Simulation summary

At the transition-state theory on rev-vdW-DF2//r2SCAN+rVV10 level, HfCl4 adsorbed on a full inhibitor layer of aniline (bound by aniline → aniline*; 3.3 per nm²) on F-terminated amorphous HfO2 (6.7 F nm⁻²) (1.19 nm² cell, gas at 10 Pa) (remark: not checked against measurements; one patch of a glass that a learned potential made; the slab has a lower form; with estimated vibrations) shows a log10 of the equilibrium fractional coverage by the intact molecule, ignoring reactions (250 °C) of -9.1.